Simulation summary

PbPd<sub>2</sub>Lu<sub>2</sub> [P4/mbm, #127] by r²SCAN+rVV10 => formation energy from the elements -0.9 eV atom⁻¹
SnICl [Pnma, #62] by r²SCAN+rVV10 (remark: without LO-TO splitting) => highest optical phonon frequency at Γ 193 cm-1
TiBi<sub>2</sub>CaO<sub>6</sub> [R3, #146] by HSE06 hybrid DFT (remark: without LO-TO splitting) => highest optical phonon frequency at Γ 682 cm-1
ordered Cs<sub>0.5</sub>K<sub>0.5</sub>O [P6<sub>3</sub>/mmc, #194] by r2SCAN meta-GGA => atomic volume 22 Å³/atom